DFT results

oxidative attack of H₂O₂ together with HCl on the Si–Si bond of the silicon model cluster Si(SiH₃)₂F-SiH₃ in water, concerted oxidation pathway, 3 extra explicit waters, 1 mol L⁻¹ pre-associated etchant
functional: PBE0-D3(BJ)/SMD//B3LYP-D4
remark: this method missed its lab check; the change with temperature is unreliable
decadic logarithm of the Eyring–Polanyi rate per bond in s⁻¹ at 80 °C with the pre-formed etchant complex at 1 mol dm⁻³: -3.3

splitting of the silicon–oxygen bond in SiH₃-OH by an F⁻ ion in water, 3 extra explicit H2O, [etchant] = 1 M, associative pathway
functional: r2SCAN-D4/SMD//B3LYP-D4
remark: this method missed its lab check; the change with temperature is unreliable; rough, as its top isn't a saddle
log10 of the per-bond transition state theory rate in s⁻¹ at 80 °C in 1 M etchant: 0.4

aqueous cleavage of the Si-Si bond of SiH2-Si on an edge of a ten-atom cage cut from silicon and capped with H, as on a (100) face (a cluster model of silicon) by acid hydrolysis with H3O⁺, adduct-free direct pathway, 1 M etchant, 3 added explicit waters
functional: PBE0-D3(BJ)/SMD//B3LYP-D4
remark: this method missed its lab check; the change with temperature is unreliable; probably too high, as the hydronium must stay beside the bond
log10 of the per-bond transition state theory rate in s⁻¹ at 80 °C in 1 M etchant: -14.0
log10 of the per-bond transition state theory rate in s⁻¹ at 160 °C in 1 M etchant: -10.8

Si–Si bond cleavage in the silicon cluster model Si(SiH₃)₃-SiH₃ by HF₂⁻ in the presence of NH₄⁺ in aqueous solution, 1 M pre-complexed etchant, +3 explicit H2O, direct reaction, no adduct formed
functional: LC-ωPBE-D3(BJ)/SMD//B3LYP-D4
remark: this method missed its lab check; the change with temperature is unreliable
decadic logarithm of the Eyring–Polanyi rate per bond in s⁻¹ at 80 °C with the pre-formed etchant complex at 1 mol dm⁻³: -11.2

the aqueous cleavage of the Si-H bond of SiH(SiH3)F-H (a cluster model of silicon) by F⁻, 3 further explicit waters, etchant at 1 mol/L, associative path
functional: PBE0-D3(BJ)/SMD//B3LYP-D4
remark: this method missed its lab check; the change with temperature is unreliable
log10 of the per-bond transition state theory rate in s⁻¹ at 80 °C in 1 M etchant: -1.0

hydrolysis of the Si–O bond in the SiO₂ cluster model SiF₃-OSiH₃ by H2O in aqueous solution, associative pathway in pure water, 6 extra explicit H2O
functional: PBE0-D3(BJ)/SMD//B3LYP-D4
remark: this method missed its lab check; the change with temperature is unreliable; rough, as its top isn't a saddle
log10 of the reaction rate per bond in 1/s from the Eyring equation for pure water at 80 °C: 7.6
log10 of the reaction rate per bond in 1/s from the Eyring equation for pure water at 160 °C: 7.2

aqueous-phase Ge–O bond scission by F⁻ in the Ge(OH)F₂-OSiH₃ model cluster for the oxide of SiGe, 3 extra explicit H2O, [etchant] = 1 M, associative pathway
functional: PBE0-D3(BJ)/SMD//B3LYP-D4
remark: this method missed its lab check; the change with temperature is unreliable
log10 of the per-bond transition state theory rate in s⁻¹ at 80 °C in 1 M etchant: 6.9

breaking of the Si–O bond by aqueous H₃PO₄ in a Si(OH)₃-OSi(NH₂)₃ cluster representing silicon oxynitride, 3 extra explicit H2O, [etchant] = 1 M, associative pathway
functional: ωB97M-V/C-PCM//B3LYP-D4
remark: this method missed its lab check; the change with temperature is unreliable
log10 of the per-bond transition state theory rate in s⁻¹ at 80 °C in 1 M etchant: 2.2
log10 of the per-bond transition state theory rate in s⁻¹ at 160 °C in 1 M etchant: 3.7

the aqueous cleavage of the Si-N bond of SiF3-NHSiF3 (a cluster model of silicon nitride) by HF, 3 further explicit waters, etchant at 1 mol/L, associative path
functional: LC-ωPBE-D3(BJ)/SMD//B3LYP-D4
remark: this method missed its lab check; the change with temperature is unreliable; ωB97M-V's Si-N barriers are far below those from measured etch rates
log10 of the per-bond transition state theory rate in s⁻¹ at 80 °C in 1 M etchant: 7.3

aqueous H₂O₂/NH₃ oxidation of the edge SiH₂-Si bond on an H-terminated Si10 cage representing Si(100), 3 extra waters included explicitly, relative to the preassociated etchant at 1 M, multistep oxidation path
functional: LC-ωPBE-D3(BJ)/SMD//B3LYP-D4
remark: this method missed its lab check; the change with temperature is unreliable
decadic logarithm of the Eyring–Polanyi rate per bond in s⁻¹ at 80 °C with the pre-formed etchant complex at 1 mol dm⁻³: -5.0

the aqueous cleavage of the Ge-Si bond of GeH2F-SiH3 (a cluster model of SiGe) by OH⁻, 3 further explicit waters, etchant at 1 mol/L, associative path
functional: ωB97M-V/C-PCM//B3LYP-D4
remark: this method missed its lab check; the change with temperature is unreliable; ωB97M-V's barriers for Ge and SiGe are far above those from measured etch rates
log10 of the per-bond transition state theory rate in s⁻¹ at 80 °C in 1 M etchant: -0.7

B–N bond rupture of B(NH₂)₂–NHB(NH₂)₂, a boron nitride cluster model, by water-solvated F⁻, 3 extra explicit H2O, [etchant] = 1 M, associative pathway
functional: ωB97M-V/C-PCM//B3LYP-D4
remark: this method missed its lab check; the change with temperature is unreliable
log10 of the per-bond transition state theory rate in s⁻¹ at 80 °C in 1 M etchant: -8.0

NH₃-facilitated water attack on cluster-modeled SiO₂ (Si(OSiH₃)₃-OSiH₃) with Si-O bond rupture in an aqueous medium, 3 extra explicit H2O, [etchant] = 1 M, associative pathway
functional: PBE0-D3(BJ)/SMD//B3LYP-D4
remark: this method missed its lab check; the change with temperature is unreliable
log10 of the per-bond transition state theory rate in s⁻¹ at 80 °C in 1 M etchant: 0.4

the aqueous oxidation of the Si-Si bond of SiH-Si at a corner of a ten-atom cage cut from silicon and capped with H, as on a (111) face (a cluster model of silicon) by ClO⁻, 3 further explicit waters, etchant at 1 mol/L, multistep oxidation
functional: LC-ωPBE-D3(BJ)/SMD//B3LYP-D4
remark: this method missed its lab check; the change with temperature is unreliable; only the oxidant's O transfer was searched, and its Cl transfer may be much faster
log10 of the per-bond transition state theory rate in s⁻¹ at 80 °C in 1 M etchant: -1.9

aqueous cleavage of the Ga-N bond of [Ga(OH)3-NH2]⁻ (a cluster model of GaN in an alkali) by F⁻, 3 additional explicit water molecules, 1 M etchant, pathway in which the metal first binds the incoming group
functional: PBE0-D3(BJ)/SMD//B3LYP-D4
remark: this method missed its lab check; the change with temperature is unreliable; continuum solvation is poor at so high a charge; the metal has fewer neighbors than in many solids, so may react far more easily than its film; the metal may hold too few waters; ωB97M-V's barriers on metals are below measured ones
log10 of the per-bond transition state theory rate in s⁻¹ at 80 °C in 1 M etchant: 3.2

aqueous cleavage of the Ti-O bond of Ti(OH)₃-OSi(OH)₃ (a cluster model of a silicate of Ti) by acid hydrolysis with H₃O⁺, hydrolytic pathway, 1 M etchant, 3 added explicit waters
functional: PBE0-D3(BJ)/SMD//B3LYP-D4
remark: this method missed its lab check; the change with temperature is unreliable; the metal has fewer neighbors than in many solids, so may react far more easily than its film; the metal may hold too few waters; ωB97M-V's barriers on metals are below measured ones; forms with a further bridge, which can be much lower, were left out
log10 of the per-bond transition state theory rate in s⁻¹ at 80 °C in 1 M etchant: 6.1
log10 of the per-bond transition state theory rate in s⁻¹ at 160 °C in 1 M etchant: 5.3